Calculated properties

crystal	space group	system	functional	remark	result
polar orthorhombic (Pca21) HfO2 with Ca on 6.25% of the cation sites and Mo on 6.25% of the cation sites	-	stress-free, one quasi-random Hf28Ca2Mo2O64 cell, single domain, axis 1 the long one and 3 along the polarization as counted from fluorite	PBEsol	not checked against measurements	elastic stiffness C44 82 GPa; elastic stiffness C55 80 GPa; elastic stiffness C66 117 GPa
unsupported (101) nanosheet comprising 2 cationic layers of t-HfO₂ (P42/nmc)	-	indexed with a = 3.6 Å, b = 3.6 Å, c = 5.2 Å, coverage of 4 H₂O per 45 Å² on each surface	r2SCAN+rVV10	not checked against measurements; it may have no barrier to the lower form; only metastable	average M–OH bond length for surface OH coordinated to 3 cations 2.36 Å; mean Bader charge of surface μ_3-OH -0.71 e; average bond length d_avg between surface H₂O and its 1 coordinating cation 2.47 Å; mean QTAIM charge of surface H₂O with 1 nearest-neighbour cation -0.02 e
CNTi₂	I4₁/amd, no. 141	Si substituting for N (SiN), chemically ordered alloy	optB86b-vdW on r2SCAN geometries	not checked against measurements	Si impurity formation energy, referenced to bulk Si and N₂ 6.12 eV
amorphous In₂O₃	-	O atom (neighbours In at 2.09 Å (which has 5 O), In at 2.12 Å (5 O), In at 2.21 Å (6 O)), non-defective cell, melt-quench realization 3, spectrum broadened by 1 eV, photon energies calibrated using the experimental ZnO peak	LAK with a full core hole on r2SCAN geometries	not checked against measurements; a learned potential made the glass	O K-edge absorption cross section at the 1st of 2 peaks 0.92 Mb; absolute height of the 2nd of 2 peaks in the oxygen K-edge absorption spectrum 0.81 Mb
tetragonal HfO₂:Ce (P42/nmc, Ce at 9.38% of cations)	-	zero pressure, one Hf₂₉Ce₃O₆₄ SQS	r2SCAN+rVV10	-	average effective coordination number of Ce 7.7; average first-shell bond length of Ce 2.299 Å; average effective coordination number of Hf 6.6; average first-shell bond length of Hf 2.143 Å; average effective coordination number of O 3.4; average first-shell bond length of O 2.157 Å
fluorinated bixbyite Y₂O₃(111) at a bridging F coverage of 3.1 nm⁻²	-	surface Y atom (bonded to 5 O and F; 1.2 Å below the surface's top heavy atom; one of 7 alike)	r2SCAN ΔSCF on r2SCAN+rVV10 geometries	its lab check passed, but had no case like this; less sure for a transition metal in a compound	ΔBE(Y 3d5/2) vs. the substrate peak 0.46 eV; initial-state term of ΔEB(Y 3d5/2) relative to the substrate line 0.36 eV; Y 3d5/2 XPS shift due to final-state effects, measured from the substrate's own peak 0.10 eV
breakdown of CH₂C(O)O already adsorbed on cobalt (0001) into CH₂* and CO₂*	-	-	rev-vdW-DF2	not checked against measurements	ΔE of reaction with adsorbates at infinite separation 0.32 eV
amorphous InGaZnO₄	-	In atom (neighbours O at 2.03, 2.10, 2.15, 2.40 and 2.53 Å; H at 1.92 Å; nearest metal Zn at 3.00 Å; 1.92 Å from the defect) at interstitial H (charge -1; as H on metal; nearest metals In at 1.9 Å, In at 2.0 Å, Zn at 3.3 Å, Zn at 3.3 Å and Ga at 3.3 Å)	r2SCAN	such values missed their lab check, which had only other elements; a learned potential made the glass; usually not the lowest form at this charge	¹¹⁵In quadrupolar coupling constant C_Q -262 MHz; EFG asymmetry parameter η 0.35
shorted FeCAP made of (001)-oriented Pca21 HfO₂ and (111)-oriented, tantalum-terminated TaC electrodes	-	8 cation planes thick, rock-salt TaC strained to fit the film, abrupt single-domain model, polarization counted from cubic fluorite, at the interface that the polarization points away from	r2SCAN+rVV10	not checked against measurements	out-of-plane separation Δz between the film's outermost cations and the electrode's terminating plane 2.91 Å; out-of-plane buckling of the electrode's atomic layer adjacent to the film 0.12 Å; electrode Bader charge (half nearest the interface) 5.23 e/nm²; mean QTAIM charge of the outermost O atoms in the film -1.35 e; maximum vertical offset Δz of the film's O from its outermost cations (positive toward the electrode) 1.61 Å
gas-phase dissociation SiCl(OMe) → Si(OMe) + Cl	-	-	CCSD(T)//ωB97X-D3(BJ)	not checked against measurements	bond dissociation energy (BDE) at 0 K 4.62 eV
hydroxylated α-Al2O3(0001), with 15.3 bridging OH per nm²	-	loss peak (mostly the O-H stretch of OH bonded to two Al; the higher in wavenumber of 2 such) in the infrared difference spectrum (after less before, reacting groups only, field normal to the surface, 20 cm-1 line width) of the step O-H* + SiMe3(NMe2) → O-SiMe3* + HNMe2, 1.4 nm² cell	r2SCAN+rVV10	not checked against measurements; the product may have lower forms	integrated IR intensity of a single line as high as the loss peak, per cell 3.8 km/mol
amorphous 2:1:3 indium-gallium-zinc oxide	-	Zn atom (bonded to 4 O at 2.01 to 2.02 Å), pristine structure from quench run 1	HSE06 on r2SCAN geometries	such values missed their lab check; a learned potential made the glass	⁶⁷Zn quadrupole coupling constant (C_Q) -16.3 MHz
the gas-phase dissociative ionization e⁻ + SnH(NH2) → SnH + NH2⁺ + 2 e⁻	-	-	B2GP-PLYP-D3(BJ)//ωB97X-D3(BJ)	not checked against measurements	thermochemical threshold at 0 K 14.27 eV
aqueous H₂O + Zr(OH)₃(OZrF(OH)₂) reaction that gives ZrF(OH)₃ + Zr(OH)₄	-	pure water as a continuum only, non-dissociated solutes at 1 mol/L	ωB97M-V/C-PCM//B3LYP-D4	checked against only a few measurements	change in Gibbs energy on reaction at 25 °C 0.3 kJ/mol
Pca2₁ ZrO₂ with 6.25% Mn on cation sites, compensated by vacancies on 3.12% of O sites	-	zero pressure, one Zr₃₀Mn₂O₆₂ SQS	HSE06	not checked against measurements	ε∞ (mean) 4.60
amorphous In-Zn oxide (In:Zn = 1:5)	-	O atom (neighbours Zn at 1.93 Å (which has 4 O), Zn at 1.93 Å (4 O), In at 2.01 Å (4 O); 2.78 Å from the defect) at an O vacancy holding one H (charge +1; as H on metal; the missing O was bonded to 3 In; nearest metals In at 2.1 Å, In at 2.2 Å, In at 2.9 Å, In at 3.5 Å and Zn at 3.6 Å)	LAK on r2SCAN geometries	such values missed their lab check; a learned potential made the glass	¹⁷O quadrupole coupling constant (C_Q) 4.58 MHz; EFG asymmetry parameter η 0.33
amorphous SiO2 with 4.1 OH per nm²	-	reaction O-H* + (O)2GaEt* → (O)3Ga* + C2H6 (later ligand exchange; following O-H* + GaEt3 → O-GaEt2* + C2H6 and then O-H* + O-GaEt2* → (O)2GaEt* + C2H6; the grafted Ga is bonded to two O of the surface), 1.45 nm² cell	transition-state theory on r2SCAN+rVV10	this method missed its lab check on barriers; may be largely strain; one patch of a glass that a learned potential made	log10(k/s⁻¹) at 100 °C -10.3; log10(k/s⁻¹) at 200 °C -5.5; log10(k/s⁻¹) at 300 °C -2.4; log10(k/s⁻¹) at 400 °C -0.2
interstitial Cl in amorphous Ga-Zn oxide (Ga:Zn = 1:5)	-	Fermi level at the conduction band minimum, against ½Cl2	HSE06 (relaxed in HSE06)	a learned potential made the glass; not checked against measurements	standard deviation of the formation energy over sites, charge state -1 0.33 eV
Si(100)-2×1 with the dangling bond of every dimer atom saturated by one F	-	etch step F2(g) → F (on a further Si) + F (on the site's neighbour Si), with the surface's As-Si and Si-Si parted (the first reaction of F2 near the Si-Si back bond of (*Si)2(*SiF)SiF; doped with As; As in place of a subsurface Si, two bonds from the site), supercell cross-section 1.18 nm²	HSE06-D3(BJ)//r2SCAN+rVV10	a state is metallic, and so sensitive to the k-mesh; its electronic state is in doubt; its k-points omit Γ, so the gap may be too wide	computed thin-slab bandgap (before the etch step, surface states included) 0.00 eV
gaseous SeHI	-	name: hydridoiodoselenium	PBE0-D3(BJ)//ωB97X-D3(BJ)	not checked against measurements; probably a little low, as the bonds to iodine come out too short	VEA 0.89 eV; first VDE of the corresponding monoanion 2.79 eV
a-Si₃N₄ surface bearing 4.3 NH₂ groups and 4.3 NH groups per nm²	-	reaction Mo(CO)6 → Mo(CO)5* + CO at a full inhibitor layer of butanoic acid (bound by nPrCOOH + NH2* → C4H7O2* + NH3; 4.3 per nm²), less one molecule per cell,, simulation cell cross-section 1.16 nm²	ωB97M-V//r2SCAN+rVV10	not checked against measurements; its edge-sharing tetrahedra may be unusually reactive; one patch of a glass that a learned potential made; the slab has a lower form	energy of the adsorbed products relative to the separated reactants 0.73 eV
4H-SiC:Ga (P63mc, [Ga] = 1.3×10²¹ cm⁻³, 2.78% of C sites)	-	neutral dopant in a periodic supercell, hexagonal site with 4 Si neighbors, undoped r2SCAN lattice parameters, 3m site symmetry, without SOC	r2SCAN	not checked against measurements; another form is close in energy, and other methods may prefer it; the valence band edge is ill-defined	computed mean energy of the lowest minority-spin impurity band in the gap (above the valence band edge) 0.61 eV; computed bottom of the lowest minority-spin impurity band in the gap (above the valence band edge) 0.46 eV; computed top of the lowest minority-spin impurity band in the gap (above the valence band edge) 0.69 eV; fractional occupancy of the lowest in-gap impurity band in the minority spin channel 100 %; share on Ga of the lowest minority-spin impurity band in the gap 31 %; share of the lowest minority-spin intragap impurity band carried by the host atoms adjacent to the Ga dopant 27 %
Mn at the Σ5 (210)[001] symmetric tilt grain boundary in fcc Ir	-	substituting for Ir, 6.05 solute atoms per nm²	PBEsol	-	magnetic moment at the Mn solute site 3.63 μB
surface Si vacancy on Si-terminated Ta₂Si(211) (CuAl₂ structure)	-	bulk-truncated surface	RPBE	not checked against measurements; its lowest form is Ta vacancy plus Ta on Si's site; another, rearranged cut of this plane is lower; this ideal face wouldn't be stable in equilibrium	effective formation energy, measured from the perfectly stoichiometric bulk crystal at 300 °C 1.18 eV
Co at the Σ27 (115)[1-10] symmetric tilt grain boundary in fcc Cu	-	substituting for Cu 1.0 Å from the boundary plane, one solute atom per 1.00 nm²	r2SCAN	this method missed its lab check	dopant or impurity segregation energy, bulk Cu substitutional site as zero (negative if trapped) 0.07 eV
free pair of neutral lithium and xenon atoms	-	lowest electronic state found, relative to the separated-atom limit	scalar-relativistic r2SCAN	not checked against measurements	interatomic potential at 2.4 Å 0.465 eV; interatomic potential at 2.6 Å 0.267 eV; interatomic potential at 2.8 Å 0.165 eV; interatomic potential at 3 Å 0.107 eV; interatomic potential at 3.25 Å 0.062 eV; interatomic potential at 3.5 Å 0.030 eV
amorphous 1:3:6 indium-gallium-zinc oxide	-	O atom (neighbours Zn at 1.90 Å (which has 4 O), Zn at 1.91 Å (4 O), In at 2.00 Å (4 O); 3.73 Å from the defect) at an O vacancy (charge +2; the missing O was bonded to 1 Ga and 2 Zn; nearest metals Ga at 1.8 Å, Zn at 2.6 Å, Zn at 3.0 Å, Zn at 3.3 Å and Zn at 3.5 Å)	LAK with a full core hole on r2SCAN geometries	such values missed their lab check; a learned potential made the glass; includes a lasting rearrangement of the glass	O K-edge XAS onset shift vs. the same atom in the defect-free structure -0.92 eV; O K-edge absorption centroid shift relative to the same atom without the defect 0.26 eV
Pca2₁ Hf₀.₅Zr₀.₅O₂ with 18.8% Lu on cation sites, compensated by vacancies on 4.69% of O sites	-	zero pressure, one Hf₁₃Zr₁₃Lu₆O₆₁ SQS	HSE06	not checked against measurements; the polar phase is strongly distorted	ε∞ (mean) 4.35
wurtzite AlN	P63mc	Be on Al's site, in its lowest form at each charge	HSE06	not checked against measurements	lowest eigenvalue of the elastic dipole tensor in charge state 0 (positive for lattice expansion) -3.5 eV; median of the three elastic dipole tensor eigenvalues for the defect with charge 0 (positive when the crystal tends to expand) -3.5 eV; maximum eigenvalue of the elastic dipole tensor Pij for q = 0 (positive = expansive) -0.7 eV
polar o-Hf₀.₅Zr₀.₅O₂ co-doped on the cation sublattice with Y (12.5%) and Nb (12.5%)	-	zero stress, single Hf₁₂Zr₁₂Y₄Nb₄O₆₄ SQS cell, homogeneous polarization switching with polar and spacer layers interchanged	r2SCAN	the same calculation in r2SCAN+rVV10 missed its lab check; another path to the same state is lower; real films switch at far lower fields	forward-switching intrinsic Ec, from the steepest gradient of the energy–polarization path 8.4 MV/cm; intrinsic coercive field from the maximum slope of the switching path, backward 9.7 MV/cm
perovskite SrTiO₃ with 1 Ti replaced by Hf in a supercell of 4 formula units	-	film orientation: (001), biaxial strain: 0%, SG: P1, axes: pseudocubic, a ≤ b	PBEsol on r2SCAN+rVV10 geometries	not checked against measurements; for one orientation of the dopants	average titanium Born charge along a 6.55 e; average Born effective charge of Ti along the b axis 6.57 e; mean Ti Born charge Z* parallel to the c axis 6.33 e; average oxygen Born charge along a -3.01 e; average Born effective charge of O along the b axis -3.01 e; mean O Born charge Z* parallel to the c axis -2.99 e
amorphous Si4O5N2	-	reaction Si-N + HF → Si-F + H-N of one molecule with one Si-N bond, at one 1.73 Å bond picked as typical, with the attacked Si bonded to 2 O and 2 N, and the leaving N to 3 Si at angles of 131° and 131° to the bond	PBE0-D3(BJ) on r2SCAN+rVV10 geometries	a learned potential made the glass	computed Eg (Γ point, unreacted cell without the molecule) 6.07 eV; computed zone-center band gap of the supercell with the intact molecule next to the reaction site 6.18 eV